We ran DFT (r2SCAN) on a (0001) slab of InAg<sub>4</sub> (R-3m) (11.7 Å slab) (remark: doubtful) and found that its D(E) averaged from about 0.2 eV below to about 0.2 eV above E<sub>F</sub> is 0.369 states/eV per atom.
We ran DFT (PBEsol) on Mg3ZrTa2Zn3Sn3 (P-1) and found that its formation enthalpy is -0.04 eV/atom.
When the (001) surface of Cr2As (P4/nmm) (12.4 Å film) is calculated with DFT-LDA, the magnetic moment is 0.39 Bohr magnetons per atom.
We ran DFT (r2SCAN) on Pt incorporated on the Au sublattice (site 2 of 2) in AuCsF<sub>4</sub> (C2/m) (1/4 substitution) and found that its a-axis length is 8.600 angstrom, its cell parameter along the b axis is 12.59 angstrom, its unit-cell edge length c is 5.403 angstrom, its mean distance between the dopant and its 4 nearest neighbours is 1.908 angstrom and its change in average atomic volume is 0.365 %.
When the neutral vanadium vacancy (site 1 of 5) in Al<sub>3</sub>MnV<sub>12</sub> (Pmmm) (32 atoms per supercell) is calculated with DFT (r2SCAN), the average outward breathing displacement of the defect's nearest neighbours is -0.019 angstrom and the largest displacement of a host atom is 0.248 angstrom.
When In<sub>2</sub>ZnPdPt<sub>2</sub>Hf<sub>3</sub> (Amm2) is calculated with OFR2 (remark: doubtful: it includes the strain energy of another functional's geometry), the formation enthalpy is -0.77 eV/atom.
We ran DFT (r2SCAN) on PdRh<sub>3</sub>Y<sub>4</sub> (P4/mmm) and found that its D(E) averaged from about 0.4 eV below to about 0.4 eV above E<sub>F</sub> is 0.493 states/eV per atom.
When Cu substituting for Au in AuF2 (Cmce) (1 in 8) is calculated with r2SCAN+D3(BJ) (remark: doubtful), the ΔE<sub>sub</sub> is -2.83 eV.
We ran DFT (PBEsol) on MgRb<sub>2</sub>I<sub>4</sub> (I4/mmm) and found that its volume is 42.5 Å^3/atom.
When ordered Mg<sub>2</sub>In<sub>2.5</sub>Ga<sub>0.5</sub> (P-1) is calculated with DFT (PBEsol), the D(E) averaged from about 0.2 eV below to about 0.2 eV above E<sub>F</sub> is 0.371 states/eV per atom, the G<sub>VRH</sub> is 13.70 GPa, the aggregate Young's modulus Y (VRH) is 37.36 GPa, the Poisson's ratio (Hill) is 0.364, the speed of sound (longitudinal, polycrystalline) is 3.410 km/s and the aggregate shear-wave velocity V<sub>S</sub> is 1.577 km/s.
We ran hybrid DFT (HSE06) on Ti8Ge4AlSnPb2 (C2/m) and found that its volume is 19.0 Å^3/atom.
When Ir<sub>3</sub>CoFe<sub>2</sub>Ti<sub>6</sub> (I4mm) is calculated with PET-OMat-S (machine-learned potential), the aggregate shear-wave velocity V<sub>S</sub> is 2.140 km/s and the θ<sub>D</sub> from elastic constants is 297.2 K.
When a (001) slab of Sc<sub>5</sub>Si<sub>2</sub>Te<sub>2</sub> (Cmce) (10.8 Å slab) is calculated with DFT (PBEsol), the D(E) averaged from about 0.2 eV below to about 0.2 eV above E<sub>F</sub> is 1.028 states/eV per atom.
When a (010) slab of Sn<sub>2</sub>Au<sub>3</sub>Mg<sub>8</sub> (Cmmm) (6.8 Å slab) is calculated with hybrid DFT (HSE06) (remark: doubtful: it includes the strain energy of another functional's geometry), the surface energy γ is 0.81 J m-2.
We ran HISS on Zn<sub>2</sub>AuCaGe (I4mm) and found that its D(E) averaged from about 0.4 eV below to about 0.4 eV above E<sub>F</sub> is 0.259 states/eV per atom.
We ran hybrid DFT (HSE06) on Pb incorporated on the Sb sublattice in a sheet of ScSbSe<sub>3</sub> (1/4 substitution) and found that its theoretical largest spacing between adjacent energy levels near the Fermi level is 1.148 eV and its theoretical HOMO-LUMO gap is 0.000 eV.
We ran DFT (r2SCAN) on the neutral Pb vacancy (site 2 of 2) in Pb<sub>3</sub>Fe<sub>2</sub>TaO<sub>9</sub> (P-3m1) (30 atoms per supercell) and found that its average outward breathing displacement of the defect's nearest neighbours is 0.044 angstrom and its largest displacement of a host atom is 0.420 angstrom.
When Hf3Zr2N4 (C2/m) is calculated with v2-sregTM, the D(E) averaged from about 0.4 eV below to about 0.4 eV above E<sub>F</sub> is 0.389 states/eV per atom.
We ran hybrid DFT (HSE06) on InCsBr<sub>3</sub> (P-1) and found that its a-axis length is 6.405 angstrom, its cell parameter along the b axis is 8.162 angstrom, its unit-cell edge length c is 9.467 angstrom, its theoretical density is 3.549 g/cc, its mean distance to the closest neighbouring atom is 2.799 angstrom and its shortest interatomic distance d<sub>min</sub> is 2.576 angstrom.
We ran AM05 on Bi incorporated on the Sb sublattice in Mn<sub>2</sub>La<sub>3</sub>Sb<sub>3</sub>O<sub>14</sub> (R-3m) (1/6 substitution) (remark: doubtful) and found that its theoretical largest spacing between adjacent energy levels near the Fermi level is 0.295 eV.
When a sheet of Bi4Sb2SeTe8 is calculated with r2SCAN+D3(BJ)-ATM, the ionization potential (IP) is 5.37 eV.
We ran hybrid DFT (HSE06) on a (10-11) slab of Ni<sub>9</sub>W<sub>4</sub> (R-3m) (11.8 Å slab) and found that its D(E) averaged from about 0.2 eV below to about 0.2 eV above E<sub>F</sub> is 0.611 states/eV per atom.
When the (11-20) surface of Co3AgCu3 (R3m) (5.1 Å film) is calculated with DFT (r2SCAN), the D(E) averaged from about 0.2 eV below to about 0.2 eV above E<sub>F</sub> is 0.543 states/eV per atom, the spin polarization P close to the Fermi level is -44.43 % and the maximum spin magnetic moment on a single atom is 2.115 Bohr magnetons.
We ran DFT (PBEsol) on the (100) surface of Cd4SSe2Te (I-42m) (15.3 Å film) (remark: doubtful: the cell's symmetry or starting geometry may have kept it from a lower structure) and found that its theoretical bandgap is 0.39 eV.